Computed values

Pd2GeSi [Pmc21], (010) surface, 18.8 Å film by PET-OMAD-S (machine-learned potential) -> surface energy 1.7 J/m²